{"compound": "Fe2Co2Al7", "space_group": "C2/m", "method": "PET-OMat-S (machine-learned potential)", "remark": "without LO-TO splitting", "highest optical phonon frequency at Γ [cm⁻¹]": 474}
{"compound": "intermetallic Co2Pt3Cu", "space_group": "P4/mmm", "method": "GGA-PBEsol", "remark": "without LO-TO splitting", "highest optical phonon frequency at Γ [cm⁻¹]": 267}
{"compound": "CdHg2S2Se", "space_group": "Cmc2_1", "method": "Stillinger-Weber (force field)", "remark": "without LO-TO splitting", "highest optical phonon frequency at Γ [cm⁻¹]": 354}
{"compound": "ordered PbS0.8Te0.2", "space_group": "Immm", "method": "GGA-PBEsol", "remark": "without LO-TO splitting", "highest optical phonon frequency at Γ [cm⁻¹]": 222}